Task: estimate the SevenNet-0 (machine-learned potential) result for Sr2ZnCdO2Se2 (space group Cm, monoclinic) (remark: without LO-TO splitting).
Answer: highest-frequency Γ mode without LO–TO splitting 472 cm-1

Q: What does HSE06 give for NbVAu2 (space group P4/mmm, tetragonal) (+1.5% (110) biaxial strain) (remark: without LO-TO splitting)?
A: The highest-frequency Γ mode without LO–TO splitting is 204 cm-1.